compound  symmetry  case  theory  result
V2CSn MAX phase  P63/mmc  -  r²SCAN  formation energy -0.4 eV per atom
La2Ni4InPb  Pmm2  1 + 1 superlattice  PBEsol  volume 19 Å³ per atom